Calculated properties

Formula; Symmetry; Case; Method; Result
Si4 Ta1 Ti1; F222; -; r2SCAN; formation energy -0.49 eV atom⁻¹
Ga2 Hf1 Se4; R3m; -; HSE06; calculated E_gap 1.12 eV
Ra5Hg3Sb; Cmmm; -; r2SCAN+D4; incompressibility 20 GPa
Co1 Ho1 Sn1 (101) surface; Pnma; -; r2SCAN; workfunction 3.44 eV
Co2 Cu1 Pt5; I4/mmm; -; r2SCAN; formation energy -0.14 eV atom⁻¹
Co5 Ir2; C2/m; -; r2SCAN; "maximum local magnetic moment 2.09 Bohr magnetons; μ_0M_s 1.59 T; absolute value of the spin polarization at E_F 65 %; energy of the lowest non-ferromagnetic order relative to the ferromagnetic state 102 meV per magnetic atom"
B2 Co3 O6; Pnnm; -; r2SCAN; "maximum local magnetic moment 2.56 Bohr magnetons; μ_0M_s 0.00 T; energy of the lowest non-ferromagnetic order relative to the ferromagnetic state -12.6 meV per magnetic atom"
C5 Ti1 W4; P6₃/mmc; compare: mixture; PBEsol; "volume V from the PBE functional revised for solids (PBEsol) 10.14 Å^3/atom; E_form at the PBEsol level -0.391 eV atom⁻¹"
Rb2 Se3 V1; Cmcm; -; HSE06; "calculated min. direct gap 1.36 eV; calculated electronic band gap E_g with SOC included 1.36 eV"
CmTi₂O₆; C2/m; -; r2SCAN+U; calculated E_gap 0.39 eV
C4 Ta1 W1 Zr2 (10-13) surface; P6₃/mmc; -; r2SCAN; surface formation energy 2.69 J m-2
Ge1 O6 W1 Zn1; P312; -; r2SCAN; calculated min. direct gap 2.88 eV
Ca1 Hf1 Mn1 O4; Pmc2₁; -; r2SCAN+U; "maximum local magnetic moment 4.23 Bohr magnetons; μ_0M_s 0.00 T; energy of the lowest non-ferromagnetic order relative to the ferromagnetic state -12 meV per magnetic atom"
ordered NiGe₀.₅Si₀.₅; P2₁/m; -; PBEsol; "crystallographic density D_x 7.26 g/cc; energy above the lowest-energy combination of other phases 5 meV/atom; D(E_F) 0.28 per eV per atom"
Ag2 F2 S1 Se1 Sr2; R3m; -; r2SCAN+rVV10; calculated E_gap 1.50 eV
N3 Sr2 Ta1 (100) surface; Cmc2₁; -; r2SCAN; valence band maximum below the vacuum level 2.31 eV
Cu2 Li2 Se1 Si1 Te3; Pnma; -; r2SCAN; incompressibility 42 GPa
Fe7Be6Al; P4/mmm; no spin; r2SCAN; volume 9.1 Å^3/atom
HgSc2HfS6; C2/m; -; HSE06; calculated E_gap 2.33 eV
Ca3 O16 Sc8 Y1 (100) surface; Pm; -; r2SCAN; surface formation energy 1.22 J m-2
Be1 Hf1 Te1; P4/nmm; -; r2SCAN; "crystallographic density D_x 7.75 g/cc; energy above the lowest-energy combination of other phases 597 meV/atom; E_coh per atom 4.20 eV atom⁻¹; D(E_F) 0.15 per eV per atom"
Be1 N2 Ti1; P3m1; -; r2SCAN; "shear elastic modulus 136 GPa; Young's modulus 342 GPa"
La3Ge2; R-3; -; r2SCAN; volume 30.8 Å^3/atom
NaZr2O2; R-3m; -; r2SCAN; net magnetic moment μ 0.00 μB per atom